First-principles data

formula & symmetry & theory & VB1–VB2 splitting [eV] \\
\hline
orthorhombic MgSn2O3 & No. 62 & DFT (r2SCAN) & 0.49 \\
orthorhombic Ga4Sb2O9 & No. 55 & DFT (r2SCAN) & 0.00 \\
BaSrSi4O4N4 & P1 & DFT (r2SCAN) & 0.30 \\
monoclinic sodium yttrium bromide & No. 14 & r²SCAN+rVV10 & 0.01 \\
monoclinic K2SrCu2Cl6 & No. 12 & r²SCAN+rVV10 & 0.02 \\
trigonal PbPdTeO6 & No. 163 & DFT (r2SCAN) & 0.18 \\
monoclinic CuScAs2O7 & No. 5 & DFT (r2SCAN) & 0.59 \\
monoclinic RbKAgBr3 & No. 11 & r²SCAN+rVV10 & 0.00 \\
orthorhombic Rb2AgBi & No. 63 & r²SCAN+rVV10 & 0.00 \\
monoclinic K2NdAcTe4 & No. 10 & r²SCAN+rVV10 & 0.00 \\
cubic Tl3(SO4)F & No. 215 & DFT (r2SCAN) & 0.53 \\
Cs3K2AuSb2 & R-3m & r²SCAN+rVV10 & 0.00 \\
monoclinic LaGeS3 & No. 14 & DFT (r2SCAN) & 0.27 \\
orthorhombic BaCe2ZnP4 & No. 63 & r²SCAN+rVV10 & 0.00 \\
Cs2SrCu2H6 & R-3m & DFT (r2SCAN) & 0.00 \\
Hf(CN2)2 & Pbcn & DFT (r2SCAN) & 0.05 \\
monoclinic RaLa2Br8 & No. 12 & r²SCAN+rVV10 & 0.02 \\
tetragonal Sr4As2O & No. 139 & r²SCAN+rVV10 & 0.00 \\
tetragonal rubidium niobate & No. 99 & DFT (r2SCAN) & 1.41 \\
Ba2Ag2TeSeF2 & P4mm & DFT (r2SCAN) & 0.00 \\
NaIn(TeO3)2 & Pbca & DFT (r2SCAN) & 0.00 \\
monoclinic C14H10ClN3Pt & No. 15 & r²SCAN+rVV10 & 0.00 \\
tetragonal Ac3O4At & No. 123 & DFT (r2SCAN) & 0.00 \\
monoclinic C8H14INO2Si & No. 4 & r²SCAN+rVV10 & 0.00 \\
trigonal Cs2PtC2 & No. 164 & DFT (r2SCAN) & 0.00 \\
triclinic C14H18F4I2N2S2 & No. 2 & r²SCAN+rVV10 & 0.05 \\
orthorhombic ScAlSe3 & No. 62 & r²SCAN+rVV10 & 0.00 \\
orthorhombic Ag5BiS4 & No. 59 & DFT (r2SCAN) & 0.29 \\
trigonal RbNdCr2O8 & No. 164 & DFT (r2SCAN) & 0.02 \\
monoclinic Ba2SrWO6 & No. 14 & DFT (r2SCAN) & 0.00 \\
monoclinic TlPb2Cl5 & No. 14 & r²SCAN+rVV10 & 0.00 \\
monoclinic Ca2BiScO6 & No. 14 & DFT (r2SCAN) & 0.00 \\